Computed values

trigonal Hg2Zn4Se3Te3 in P3m1, No. 156 by DFT (r2SCAN) → density 6.386 g/cm³, mean distance to the nearest neighbour 2.571 Å, lattice constant a 4.273 Å, lattice constant c 21.09 Å, mean distance from the Hg site to its 4 nearest neighbours 2.720 Å